{"compound": "orthorhombic CaAl₂HfO₆", "space_group": "Imm2", "system": "at a pressure of 8 GPa", "method": "GGA-PBE", "volume [Å3/atom]": 9.8}
{"compound": "trigonal Mg₂SnSe₃", "space_group": "P3̄m1", "method": "SevenNet-0 (machine-learned potential)", "lowest optical phonon frequency at Γ (imaginary shown as negative) [cm-1]": 37.34}
{"compound": "CoPd", "space_group": "P-6m2", "system": "+0.75% uniaxial strain along [0001]", "method": "GGA-PBE", "volume [Å3/atom]": 13.5}
{"compound": "Ni9GaAl2", "space_group": "P4/mmm", "system": "+1% uniaxial strain along [100]", "method": "LDA", "maximum site-projected spin moment [Bohr magnetons]": 0.116, "strain energy [meV per atom]": 0.450, "axial stress under uniaxial loading (tensile positive) [GPa]": 1.383}